crystal	symmetry	system	functional	remark	result
C interstitial solute at the Sigma 3 (112) symmetric tilt grain boundary with [1-10] tilt axis in CsCl-type RhAl	-	one solute per 0.87 nm² of boundary area	PBEsol	not checked against measurements	Rice-Wang change in work of separation per solute atom, solute at its most stable site on either fracture surface (negative if embrittling) -1.16 eV
monoclinic HfO2	P21/c	Te on O's site, on the O site with 3 Hf neighbours at a mean 2.08 Å, net spin 0 μB at charge +2 and 1 μB at charge +1	DD-r2SCAN	it has rearranged away from the named sites; one charge is never the lowest (negative U)	(1+/2+) defect level above the top of the valence band 3.46 eV; (1+/2+) defect level below the bottom of the conduction band 3.12 eV
TiN(100) (bare) vs. a-Si3N4 (NH2: 4.3 nm⁻², NH: 4.3 nm⁻²)	-	initial uptake of RuO4 after the inhibitor 1,2,4-triazole (100 Pa; a full layer wherever it stays), p_precursor = 10 Pa	transition-state theory on rev-vdW-DF2//r2SCAN+rVV10 (no better than guessing on published processes)	this method missed its lab check on sticking probabilities; first steps on ideal surfaces, not a film's selectivity; one patch of a glass that a learned potential made; the slab has a lower form; this approach missed its lab check on selectivity; uptake on TiN(100) is rough	log10 of the uptake rate on TiN(100) over that on Si3N4 at 150 °C -9.2; log10 of the uptake rate on TiN(100) over that on Si3N4 at 250 °C -6.9
step AlF(ad) + H(ad) → HF(ad) + Al(ad) on the Mo (321) facet	-	-	harmonic transition-state theory on RPBE//rev-vdW-DF2	-	log10 of the forward rate constant in site⁻¹ s⁻¹ at 200 °C and unit coverages -10.3; log10 of the forward rate constant in site⁻¹ s⁻¹ at 300 °C and unit coverages -6.2; log10 of the forward rate constant in site⁻¹ s⁻¹ at 400 °C and unit coverages -3.3; log10 of the reverse reaction rate per site in s⁻¹ at unit coverages and 300 °C 11.7
Ni(111) with adsorbed AlH(N(CH3)3)	-	-	rev-vdW-DF2	some starts fell apart, so it may be short-lived	smallest bond length between Al of the adsorbate and Ni of the surface 2.25 Å; smallest bond length between H of the adsorbate and Ni of the surface 1.56 Å; Al–N bond distance in the adsorbate 2.01 Å; C–N bond distance in the adsorbate 1.49 Å; Al–H bond distance in the adsorbate 1.88 Å
a shorted capacitor of monoclinic (P21/c) ZrO2 (001) between Mo(110) electrodes	-	8 cation planes thick, clamped to the polar phase's lattice, twofold axis a along the polar phase's long axis, bcc Mo strained to fit the film, abrupt single-domain model, at the wider of its two interfaces	r2SCAN+rVV10	not checked against measurements; the film reconstructed here	number of contacts per unit area between film O and electrode Mo atoms 12.5 per nm²; shortest O(film)–Mo(electrode) distance 2.07 Å; interatomic distance averaged over O(film)···Mo(electrode) contacts 2.19 Å; number of contacts per unit area between film Zr and electrode Mo atoms 22.5 per nm²; shortest Zr(film)–Mo(electrode) distance 2.82 Å; interatomic distance averaged over Zr(film)···Mo(electrode) contacts 3.30 Å
Al2Sc	Fd-3m, No. 227	Sc_Al–V_Al defect complex	RPBE	the same calculation in r2SCAN missed its lab check on diffusion in compounds	effective energy of formation of the defect at 300 °C, stoichiometric crystal 2.40 eV
reaction 2 Ni(acac)2(g) + SiCl4(g) + 4 H2(g) → Ni2Si(s) + 4 CH3C(O)CHCCH2(g) + 4 HCl(g) + 4 H2O(g)	-	acac: acetylacetonate	rev-vdW-DF2	this method missed its lab check, putting depositions too far uphill	electronic energy of reaction 8.13 eV; Gibbs free energy of reaction at 200 °C and 1 bar partial pressure of each gas 3.14 eV; Gibbs free energy of reaction at 300 °C and 1 bar partial pressure of each gas 2.13 eV; Gibbs free energy of reaction at 400 °C and 1 bar partial pressure of each gas 1.14 eV
Mo(C6H6)2 adsorbed on Si(100)-(2×1), with one Cl on each dimer atom	-	coverage 0.85 per nm², intact	r2SCAN+rVV10	not checked against measurements; the gap nearly closes, so it's sensitive to the cell and method	E_slab+ads − E_slab − E_ads,free -0.93 eV
ScNiSn	Pnma	r2SCAN structure, axes b < a < c	HSE06	-	Sharvin conductance per unit area through the (111) plane 0.452 ×10¹⁵ S/m²
sinoite (Si2ON2)	-	B_{Si}	HSE06	a lower state may be missing; a further charge may be stable; not checked against measurements	highest stable defect charge state 1 e; lower end of the stable charge-state range -1 e
second intermediate in the aqueous cleavage of the Ge-Ge bond of GeH2F-GeH3 (a cluster model of germanium) by water	-	3 further explicit waters, in pure water, associative path; at this point: with the bond broken and a new group on the center	ωB97M-V/SMD//B3LYP-D4	-	central Ge atomic charge (IAO) 1.26 e; q_IAO(leaving Ge) -0.31 e; Ge-O WBO (newly formed bond) 0.79
gaseous ZrCl3(O2CH)	-	name: trichloro(formato)zirconium	ωB97M-V without VV10//ωB97X-D3(BJ)	-	μ 3.04 D
antipolar orthorhombic (Pbca) HfO2 with Ce on 6.25% of the cation sites	-	clamped to the polar phase's (001) plane at -1% biaxial strain, in its own lowest orientation, one quasi-random Hf30Ce2O64 cell	r2SCAN+rVV10	-	effective coordination of Ce atoms 6.8; average length of bonds to Ce 2.254 Å; effective coordination of Hf atoms 6.8; average length of bonds to Hf 2.131 Å; effective coordination of O atoms 3.4; average length of bonds to O 2.134 Å
SiF4 adsorption complex on clean Ir(111)	-	0.98 intact molecules per nm²	r2SCAN+rVV10	-	adsorption-induced deformation energy of the surface 0.00 eV; deformation energy of the adsorbate 0.00 eV; E_int between the deformed adsorbate and surface -0.35 eV; nonlocal dispersion component of E_ads -0.25 eV; ΔZPVE upon adsorption 0.01 eV; highest harmonic vibrational frequency of the adsorbate 1021 cm^-1
methylated amorphous SiO2 (a model of SiOCH), with 2.8 Si-CH3 and 1.4 OH per nm²	-	reaction [CO2]H* + RuO4 → [CO2]ORuO2(OH)* at a full inhibitor layer of HCOOH (bound by HCOOH + OH* → CHO2* + H2O; 1.4 per nm²), less one molecule per cell,, 1.45 nm² cell, gas at 10 Pa	transition-state theory on rev-vdW-DF2//r2SCAN+rVV10	not checked against measurements; one patch of a glass that a learned potential made; the slab may have a lower form; with estimated vibrations	Arrhenius activation energy for reaction from the adsorbed state (250 °C) 0.66 eV; log10(k/s⁻¹) from the adsorbed state at 250 °C 5.6; log10 of the back-reaction rate constant in s⁻¹ at 250 °C -3.5; log10 of the reaction probability at 250 °C -6.8